Formula; System; Theory; Remark; Result
gallium substituting for hafnium near the interface of amorphous HfO2 on amorphous In3GaZn2O8; distance to interface 2 = 1.2 Å, in a-HfO2, O coordination number 6; HISS; "one site in one model; a metastable level in HSE06; the same calculation in HSE06 missed its lab check"; 0/-1 trap level above the valence band edge of amorphous In3GaZn2O8 1.74 eV
amorphous In-Ga-Zn-O (In:Ga:Zn = 1:3:2); "Ga atom (neighbours O at 1.91, 1.91, 1.99, 2.06 and 2.12 Å; H at 1.88 Å; nearest metal Zn at 2.86 Å; 1.88 Å from the defect) at interstitial H (charge -1; as H on metal; nearest metals In at 1.9 Å, Ga at 1.9 Å, Zn at 2.0 Å, Ga at 3.1 Å and Ga at 3.3 Å)"; r2SCAN meta-GGA; "not checked against measurements; a learned potential made the glass; usually not the lowest form at this charge; without the cell's charged background, about 0.2 eV higher per unit of positive charge; with the core hole its sign may differ"; "Ga 1s binding energy shift without final-state effects, relative to the Ga average in the defect-free film -0.06 eV; Ga 1s binding energy shift without final-state effects, relative to the same atom in the absence of the defect -0.33 eV"